Simulation summary

At the transition-state theory on r2SCAN+rVV10 level, the reaction Hf(NMe2)4 → C8H23HfN4* + H* (by C-H scission; Hf(NMe2)4 = tetrakis(dimethylamido)hafnium) at a full inhibitor layer of phenol (bound by phenol → C6H5O* + ½ H2; 2.7 per nm²), less one molecule per cell, on clean (110) facet of W (A = 1.48 nm², P = 10 Pa) (remark: not checked against measurements; an unconfirmed saddle; with estimated vibrations) shows a log10 of the reverse rate constant in s⁻¹ (250 °C) of 1.9 and a log10 of the reaction probability per collision (250 °C) of -5.3.
According to transition-state theory on optB88-vdW//r2SCAN+rVV10, trimethylgallium adsorbed on a full inhibitor layer of aniline (bound by aniline + OH* → C6H6N* + H2O; 4.2 per nm²), less one molecule per cell, on non-crystalline HfO<sub>2</sub> with 6.7 surface OH groups per square nanometer (A = 1.19 nm², P = 10 Pa) (remark: not checked against measurements; one patch of a glass that a learned potential made; with estimated vibrations) has a log10 of the equilibrium fractional coverage by the intact molecule, ignoring reactions (250 °C) of -5.1.
According to optB88-vdW//r2SCAN+rVV10, the reaction Ru(EtCp)2 → C14H17Ru* + H* (by C-H scission, on the surface's metal atoms; Ru(EtCp)2 = bis(ethylcyclopentadienyl)ruthenium) at a full inhibitor layer of octylphosphonic acid (bound by OctPO3H2 → PC8H18O3* + ½ H2; 5.0 per nm²), less one molecule per cell, on clean TiN(100) surface (A = 1.78 nm² per cell) (remark: not checked against measurements; a lower path may exist; from a constrained structure, not a true saddle; its electronic state is in doubt) has an activation barrier (from the adsorbed state) of 3.55 eV.
According to optB88-vdW//r2SCAN+rVV10, the reaction HfCp2Me2 → C12H15Hf* + H* (by C-H scission; HfCp2Me2 = bis(cyclopentadienyl)dimethylhafnium) at a full inhibitor layer of butanal (bound by butanal → C4H7O* + ½ H2; 3.8 per nm²), less one molecule per cell, on clean (0001) facet of Ru (A = 1.57 nm² per cell) (remark: not checked against measurements) has a reaction energy (from the separated reactants to the adsorbed products) of -1.03 eV.
According to r2SCAN+rVV10, the reaction O-H* + HfCl4 → O-HfCl3* + HCl at a full inhibitor layer of benzoic acid (bound by PhCOOH + OH* → C7H5O2* + H2O; 3.4 per nm²), less one molecule per cell, on non-crystalline SiO<sub>2</sub> with 4.1 surface OH groups per square nanometer (A = 1.45 nm² per cell) (remark: one patch of a glass that a learned potential made; the slab has a lower form) has a Bader charge of the reacting O atom at the transition state of -1.51 e, a Bader charge of the reacting H atom at the transition state of 0.42 e, a Bader charge of the reacting Hf atom at the transition state of 2.57 e and a Bader charge of the reacting Cl atom at the transition state of -0.41 e.
According to transition-state theory on rev-vdW-DF2//r2SCAN+rVV10, the reaction Ru(acac)2(CO)2 → Ru(acac)(CO)2* + acac* (Ru(acac)2(CO)2 = bis(acetylacetonato)dicarbonylruthenium) at a full inhibitor layer of aniline (bound by aniline → C6H6N* + ½ H2; 5.4 per nm²), less one molecule per cell, on clean (111) facet of Cu (A = 1.48 nm², P = 10 Pa) (remark: not checked against measurements; a higher saddle may lie on the way; a surface atom is drawn up, over an unknown barrier; an unconfirmed saddle; the inhibitors move aside, over an unknown barrier; with estimated vibrations) has a log10 of the rate constant of the reaction from the adsorbed state in s⁻¹ (250 °C) of -10.8.